compound	space group	case	method	remark	result	lab value
tetragonal Zn2TiO4	-	interstitial O (O_i)	r²SCAN, against HSE06's band edges	-	defect's donor level, below the conduction-band bottom 3.18 eV; defect's acceptor level, above the valence-band top 2.57 eV; defect's deepest level, from the nearer band edge 1.59 eV	-
tetragonal Ta4Ir(231) surface	I4/m	-	DFT (r2SCAN)	-	surface energy 2.96 J/m2	-
hexagonal Hf2InN	P63/mmc	-	DFT (r2SCAN)	-	energy of formation -1.16 eV/atom	-
Sr8Hf7VN16	C2/m	-	r²SCANh	-	net moment 0.00 μB/atom	-
PdPb2	I4/mcm	-	DFT (r2SCAN)	-	net moment 0.00 μB/atom	-
monoclinic CrP2O7	P21	-	r²SCAN+rVV10	-	density 3.10 g/cm³; energy above competing phases 9 meV/atom; cohesive energy 5.37 eV/atom	-
rhombohedral Sc4IrPt2	R-3m	-	DFT (r2SCAN)	-	volume 19.2 Å³/atom	-
monoclinic MgIrO4	P2/c	-	DFT (PBEsol)	-	density 7.21 g/cm³; energy above competing phases 74 meV/atom; states at Fermi level 0.45 per eV per atom	-
orthorhombic SrAg2SiS4	I222	-	r²SCAN+rVV10	-	volume 21.6 Å³/atom	-
orthorhombic YNiGa2	Cmcm	-	DFT (r2SCAN)	-	bulk modulus 100 GPa	-
tetragonal PdAu3	I4/mmm	-	r²SCAN+rVV10	-	shear modulus 32 GPa; Young's modulus 91 GPa	-
Hf10Ga3Sb3	P-62m	(10-10) surface	DFT (r2SCAN)	-	work function 4.31 eV	-
orthorhombic Zn2BeO3(100) surface	Cmc21	-	r²SCAN+rVV10	-	surface energy 1.46 J/m2	-
orthorhombic Nd3Ru2Ga3(010) surface	Cmcm	-	DFT (r2SCAN)	-	surface energy 0.85 J/m2	-
orthorhombic Ta3Al	Cmcm	-	the RPA on formation and cohesion (on r²SCAN's orbitals)	-	formation energy by the RPA -0.16 eV per atom; cohesive energy by the RPA 7.02 eV per atom	Ta3Al (phase not stated): formation enthalpy -37.2 kJ/mol, or -0.0964 eV/atom (298 K, Knudsen effusion mass spectrometry)
trigonal Hf3NbMn8	P3m1	-	DFT (r2SCAN)	-	elongation of the equilibrium shape 1.12; flatness of the equilibrium shape 1; share of the equilibrium shape on its main form of face 42 %; mean surface energy of the equilibrium shape 2.201 J/m²; formation energy of a 5 nm particle 0.107 eV per atom; sphericity of the equilibrium shape 0.97	-
orthorhombic CaNbO4	Imma	-	hybrid DFT (HSE06)	-	energy of formation -2.63 eV/atom	-
LaGeBi	Cmcm	(150) surface	DFT (r2SCAN)	-	work function 3.69 eV	-
trigonal GaBO3	P3121	-	hybrid DFT (HSE06)	-	computed band gap 5.83 eV	-
CsV3O8	P21/m	-	DD-r²SCANH with spin-orbit coupling	-	excess of the least direct gap over the band gap by DD-r2SCANH 0.12 eV	-
AgZn2InTe4	I-4	-	the study of doping limits (r²SCAN+rVV10, against HSE06's band edges)	-	p-type doping limit above the valence-band top 0.25 eV; n-type doping limit below the conduction-band bottom 0.334 eV	-
tetragonal Ba2OTe	P4/nmm	-	DFT (r2SCAN)	-	net moment 0.00 μB/atom	-
hexagonal ZrMn6Si6	P6/mmm	-	DFT (r2SCAN)	-	volume 13.0 Å³/atom	-
orthorhombic Ag2SnTe2S(100) surface	Cmc21	-	DFT (r2SCAN)	on (100), next to S and Sn	barrier to splitting gaseous H2 in r2SCAN 1.347 eV; energy of H2's fragments side by side in r2SCAN 0.88 eV; transition-state energy for splitting H2 in r2SCAN 1.35 eV	-
tetragonal Mg2CdZn2Se5	I-4m2	-	DD-r²SCANH with spin-orbit coupling	-	computed band gap 2.95 eV	-
monoclinic Li2ZrO3	-	gap: HSE06, wavelength: 589, thickness: 500	r²SCAN with independent particles and HSE06's gap, at 589 nm	-	refractive index at 589 nm, if that lies below the direct gap 1.95; birefringence at 589 nm, if that lies below the direct gap 0.069	-
orthorhombic La2Ti2O7(100) surface	Cmc21	-	DFT (r2SCAN)	on (100), next to La and O	barrier to splitting gaseous H2 in r2SCAN 0.326 eV; barrier to splitting adsorbed H2 in r2SCAN 0.44 eV; transition-state energy for splitting H2 in r2SCAN 0.33 eV; energy of H2's fragments side by side in r2SCAN 0.28 eV	-
cubic ordered Mg0.25Zn0.75S	P-43m	-	G₀W₀@r²SCAN (with r²SCAN's spin-orbit coupling added)	-	computed least direct gap by G0W0 with spin-orbit coupling 4.00 eV; computed excess of the least direct gap over the band gap by G0W0 with spin-orbit coupling 0.00 eV	-
Sc3Zr2	C2/m	-	DFT (r2SCAN)	-	bulk modulus 67 GPa	-
BeSiSb2	I-42d	-	r²SCAN+rVV10	-	elongation of the equilibrium shape 1; flatness of the equilibrium shape 1.029; share of the equilibrium shape on its main form of face 22 %; mean surface energy of the equilibrium shape 0.96 J/m²; formation energy of a 5 nm particle 0.221 eV per atom; sphericity of the equilibrium shape 0.96	-
Ag2HgGeTe2S2	C2	-	DFT (r2SCAN)	-	electronic permittivity by r2SCAN 9.67	-
TlNO3-III	-	-	DFT (r2SCAN)	-	density 5.87 g/cm³; energy above competing phases -80 meV/atom; cohesive energy 3.67 eV/atom	density 5.55 g/cm³ (288 to 298 K)